First-principles data

Task: estimate the r2SCAN result for Ti2CN (R-3m).
Answer: plasma energy 6.3 eV, root mean square Fermi speed 0.68 ×10⁶ m/s, states of both spins at Fermi level 0.33 per eV per atom, electron phonon coupling lambda 0.46, transport electron phonon coupling 0.60 and phonon energy below which half of the transport coupling lies 41 meV

Task: estimate the HSE06 + SOC result for p-type conduction in YMgGa (P-62m, #189).
Answer: Seebeck coefficient at 300 K (doping 1e+18 per cm³) -11 μV/K, Seebeck coefficient at 300 K (doping 1e+19 per cm³) -11 μV/K, Seebeck coefficient at 300 K (doping 1e+20 per cm³) -10 μV/K and Seebeck coefficient at 300 K (doping 1e+21 per cm³) 22 μV/K